Cs₂MoCdF₆ (Fm3̄m) was studied in HSE06 hybrid DFT, where its calculated band-gap energy equals 0.00 eV.
Experimentally, unstrained CrSb2 (marcasite/loellingite type, Pnnm) has an ordered moment of 1.94 μB (for Cr, 4 K, neutron diffraction). Within DFT (PBE), CrSb₂ (chromium diantimonide) (Fdd2) ((010) plane strained biaxially by +1.5%) is found to have an average DOS within approximately ±0.4 eV of the Fermi level of 0.328 states/eV per atom, a highest spin moment of any atom of 2.689 μ_B, an E_strained − E_unstrained of 4.660 meV atom⁻¹ and a ⟨σ_∥⟩ (tension positive) of 2.132 GPa.
Hf2ZrTiO8 (P-4m2) (+2.4% biaxial strain in the (001) plane) was studied in rSCAN, where its V/N equals 13.6 A^3/atom.
Within DFT-LDA, HfTi₂MoN₄ (P3m1) (external pressure of 4.5 GPa) is found to have an average DOS within approximately ±0.2 eV of the Fermi level of 0.578 states/eV per atom.